With r²SCAN, we obtain for Ni2BaO2 in I41/amd a cell volume per atom of 16.1 Å^3/atom. With r²SCAN+rVV10, we obtain for vanadium pentoxide in P321 a magnetic moment per atom of 0.00 μ_B/atom. With r²SCAN, we obtain for Ga2La2BaAs4 in P21/c a computed smallest direct gap of 0.61 eV. With r²SCAN, we obtain for the (10-14) barium carbonate surface in R-3c a surface formation energy of 0.20 J m-2. With BEEF-vdW, we obtain for CoMo3P4 in P63/mmc (compare: mixture) an energy of formation ΔEf at the BEEF-vdW level of -0.610 eV/atom, a formation energy uncertainty from the BEEF-vdW ensemble of 0.149 eV/atom, an uncertainty in the energy above the competing-phase mixture of 1 meV atom⁻¹ and an ensemble fraction with E < E(competing-phase mixture) of 32 %. With HSE06, we obtain for Th3LiSbO5 in P4/nmm a computed smallest direct gap of 1.03 eV. With r²SCAN+rVV10, we obtain for Cr2ZnRb2Se4 in P42/nnm a modulus of rigidity of 13 GPa and a Young's modulus of elasticity of 32 GPa. Calculations on RhLaB in Cmmm with PET-MAD, harmonic, on a structure that the potential relaxed and DFT didn't yield a lowest zone-center optical phonon frequency (MLIP, imaginary shown as negative) of 7 cm^-1, a highest zone-centre mode wavenumber from an ML force field neglecting LO/TO splitting of 1141 cm^-1, a MLIP-predicted frequency of the softest cell-doubling mode (negative for an unstable mode) of 3 cm^-1, a frequency of the most unstable phonon mode with a machine-learned interatomic potential (negative, or 0 if all modes are stable) of 0 cm^-1, an upper limit of the phonon spectrum predicted by an ML potential of 1141 cm^-1 and a MLIP-predicted mean phonon wavenumber of 255 cm^-1.